DFT results

Q: What does r2SCAN+rVV10 give for NdBrF2 in No. 166?
A: The volume per atom is 19.0 Å^3/atom.

Q: What does r2SCAN give for Zr2NbC3 in No. 62?
A: The formation energy is -0.89 eV/atom.

Q: What does r2SCAN give for calcium ferrite-type MgAl2O4 in Pnma?
A: The lattice contribution to the thermal conductivity at 600 K, maximized over direction (Boltzmann equation, r2SCAN functional) is 8.39 W m⁻¹ K⁻¹.

Task: estimate the HSE06 result for Y2ScN3 in No. 164.
Answer: volume per atom 13.4 Å^3/atom